First-principles data

formula	symmetry	case	theory	remark	maximum zone-center phonon frequency (no LO-TO splitting) [1/cm]
Hg4CdSe2Te3	R3m	-	Stillinger-Weber (force field)	without LO-TO splitting	238
CsCl-type IrAl	-	at 4 GPa	MACE-MPA-0 (machine-learned potential)	without LO-TO splitting	270